Computed values

At the DFT-HSE06 level, Hg substituting for Ti in rutile (TiO2) (q = -1, S = 1/2, approximately Ci symmetry) (remark: this charge is never the stable one) shows a net spin on all the Hg atoms of 0.26 electrons, a net spin on all the O atoms of 0.75 electrons and a net spin on all the Ti atoms of -0.01 electrons.